r2SCAN+rVV10 run on bare Ge(100)-p(2×2), buckled-dimer reconstruction, reaction InMe3 → InMe2* + Me* (dissociative adsorption), 1.28 nm² slab cell finished: formed In-Ge bond length in the final state (FS) = 2.62 angstrom, formed C-Ge bond length in the final state (FS) = 1.97 angstrom